When PdIr<sub>2</sub>F<sub>9</sub> (P321) is calculated with r²SCAN, the V/N is 13.6 Å³ per atom.

When BaCo(SeO<sub>3</sub>)<sub>2</sub> (Pnma) is calculated with r2SCAN+U, the average self-force constant of Ba is 75 N/m, the average self-force constant of Co is 166 N/m, the average self-force constant of Se is 565 N/m and the average self-force constant of O is 218 N/m.

We ran r²SCAN on zinc tin diphosphide (ZnSnP<sub>2</sub>) (P-4m2) (remark: signs depend on the cell's orientation) and found that its r<sub>51</sub>^ion is -0.66 pm/V and its r<sub>13</sub>^ion is -0.92 pm/V.

When triclinic calcium manganese diphosphate (CaMnP2O7) (P-1) is calculated with r2SCAN+U, the F<sub>vib</sub> including zero-point energy at 50 K is 89 meV/atom, the F<sub>vib</sub> including zero-point energy at 100 K is 88 meV/atom, the F<sub>vib</sub> including zero-point energy at 200 K is 80 meV/atom, the F<sub>vib</sub> including zero-point energy at 298 K is 65 meV/atom, the F<sub>vib</sub> including zero-point energy at 600 K is -11 meV/atom and the F<sub>vib</sub> including zero-point energy at 1000 K is -163 meV/atom.

When MnIn2F6 (P-1) is calculated with r2SCAN+U (remark: without LO-TO splitting), the top zone-centre optical mode is 476 cm^-1.

When U(PO<sub>4</sub>)Cl (Cmcm) is calculated with r2SCAN+U (remark: without LO-TO splitting), the top zone-centre optical mode is 1091 cm^-1.

When NiCoRhO4 (P4122) (at 600 K) is calculated with r2SCAN+U, the ω at 50% κ<sub>ph</sub> accumulation is 68 cm^-1 and the ω at 90% κ<sub>ph</sub> accumulation is 142 cm^-1.

We ran r2SCAN+rVV10 on Ba<sub>2</sub>CaTe<sub>3</sub> (P-3m1) and found that its 1D u<sub>rms</sub>(Ba) at 298 K is 0.108 angstrom, its 1D u<sub>rms</sub>(Ca) at 298 K is 0.115 angstrom and its 1D u<sub>rms</sub>(Te) at 298 K is 0.108 angstrom.

We ran r²SCAN on Na5P3O10 (C2/c) and found that its largest ω<sub>LO</sub> among the polar modes is 1246 cm^-1.

We ran r2SCAN+rVV10 on K<sub>2</sub>MgZn<sub>2</sub>Se<sub>4</sub> (C2/m) (at T = 300 K) and found that its ω at 50% κ<sub>ph</sub> accumulation is 45 cm^-1 and its ω at 90% κ<sub>ph</sub> accumulation is 147 cm^-1.

When Sr<sub>2</sub>Mn<sub>3</sub>(HPO<sub>4</sub>)<sub>2</sub>(PO<sub>4</sub>)<sub>2</sub> (P2<sub>1</sub>/c) (at T = 300 K) is calculated with r2SCAN+U, the 100 × F<sub>cubic</sub>/F<sub>harmonic</sub> at classical thermal displacements is 14, the percentage contribution of four-phonon processes to the scattering of heat-carrying phonons is 18 and the coherence contribution to lattice thermal conductivity in percent is 51.

We ran r2SCAN+rVV10 and r2SCAN on muriate of potash (KCl) and found that its electron Fröhlich coupling constant is 3.24, its E<sub>b</sub> (electron polaron) is 92 meV, its electron polaron mass is 0.88 m_0, its Fröhlich α (holes) is 7.88 and its effective LO phonon energy ħω_LO is 27 meV.